| Crystal | Symmetry | Case | Theory | Remark | Result |
|---|---|---|---|---|---|
| Al6GaSb7 | R3m | neutral Ga on the Sb site (Ga_Sb) (site 2 of 7), periodic cell with 42 atoms | r2SCAN+rVV10 | - | calculated HOMO-LUMO energy gap ΔEHL 0.000 eV |
| Mg5S4Se | I4/mmm | Ca substituting for Mg (next to 2 S and 4 Se), 1 in 25 | evGW0@r2SCAN | - | calculated widest band gap in the vicinity of the Fermi level 4.258 eV; calculated HOMO-LUMO energy gap ΔEHL 4.258 eV |
| ZnCu2Pd9 | P4/mmm | Cd replacing Zn (Cd_Zn), 1/4 substitution | r²SCAN | - | lattice parameter a 3.860 Å; c lattice constant 11.57 Å; mean distance between the dopant and its 12 nearest neighbours 2.788 Å; per-atom volume change ΔV/V0 0.805 % |
| Ag2SrSeTe | P3m1 | neutral Se on the Ag site (Se_Ag) (next to 3 Ag, 3 Se and 1 Te), periodic cell with 30 atoms | GGA-PBEsol | doubtful | total spin moment ms of the cell 0.003 μ_B; max. atomic spin moment ms 0.000 μ_B |
| CuMo2Ti3 | P4/mmm | neutral Cu on the Mo site (Cu_Mo), periodic cell with 24 atoms | MS0 | - | density of states within about 0.4 eV of the Fermi energy 1.013 states/eV per atom |
| Y2Mn2Ga2B | C2/m | - | r²SCAN | - | lattice parameter a 10.43 Å; b 3.752 Å; c lattice constant 7.099 Å; ρ 6.240 g cm⁻³; average nearest-neighbor distance ⟨dNN⟩ 2.287 Å; conventional unit-cell parameter β 123.0 ° |
| (11-20) Mg2SeTe surface | R-3m | 10.0 Å slab | GGA-PBEsol | - | valence band maximum below the vacuum level 4.7 eV |
| Mg2Sc3Pd3 | P63/mcm | Zr substituting for Sc, 1 in 12 | HSE | - | density of states within about 0.4 eV of the Fermi energy 0.591 states/eV per atom |
| PtTeCl2 | P-1 | sheet, 4 layers | r²SCAN | - | calculated VBM–CBM gap 1.4 eV |
| GaCo2Ir | F-43m | - | MACE-MPA-0 (machine-learned potential) | - | GH 53.10 GPa; polycrystalline Young's modulus (Hill) 146.9 GPa; c11 230.4 GPa; c12 198.6 GPa; c44 111.8 GPa; νH 0.383 |
| (100) Hg2Cd2MgS5 surface | I-4m2 | 4.1 Å slab | HSE | - | calculated smallest direct gap 2.691 eV |
| GaZr4C2P | P-6m2 | Sn replacing Ga (Sn_Ga), 1/4 substitution | r²SCAN | - | lattice parameter a 3.409 Å; c lattice constant 13.20 Å; mean distance between the dopant and its 6 nearest neighbours 3.033 Å; per-atom volume change ΔV/V0 1.046 % |
| (110) Al4Fe5W surface | P4/mmm | 8.1 Å slab | HSE12s | doubtful: it includes the strain energy of another functional's geometry | surface energy 1.6 J/m^2 |
| CuRh2W | I4/mmm | - | PET-OMAD-S (machine-learned potential) | without LO-TO splitting | highest phonon wavenumber at q = 0 (without LO–TO splitting) 234 cm-1 |
| Mo2WNb | Fm-3m | neutral Mo on the W site (Mo_W), 32-atom supercell, referenced to the pure elements | HSE | doubtful: it includes the strain energy of another functional's geometry | E_form 0.1 eV |
| MoNi5 | P-62m | (10-10) surface, 3.8 Å film | DFT-LDA | - | work function 5.0 eV |
| Cd2Cu4SiGeSe4Te4 | P1 | - | PET-MAD-S 1.6 (machine-learned potential) | - | vt (polycrystal) 1.941 km/s; Debye characteristic temperature from elastic data 220.2 K |
| PtIrSc2 | Cmmm | neutral Ir vacancy (V_Ir), 32-atom supercell, referenced to the pure elements | PET-OMAD-S (machine-learned potential) | - | E_form 1.8 eV |
| SnCuZr | Pnma | - | DFT-LDA | doubtful: it includes the strain energy of another functional's geometry | heat of formation -0.4 eV/atom |
| AlCuTi | I4mm | - | optB88-vdW | - | density of states within about 0.4 eV of the Fermi energy 0.701 states/eV per atom |
| (11-20) CuNiSrSi surface | R3m | 4.0 Å slab | GGA-PBEsol | - | density of states within about 0.2 eV of the Fermi energy 0.965 states/eV per atom |
| (110) PdIrLa2 surface | Fm-3m | 10.1 Å slab | HSE | - | work function 2.6 eV |
| (10-11) La2Sr surface | P-3m1 | 12.4 Å slab | r2SCAN+D4 | - | calculated VBM–CBM gap 0.0 eV |
| Rh2AgSn4 | R-3m | - | HSE | doubtful: it includes the strain energy of another functional's geometry | heat of formation -0.4 eV/atom |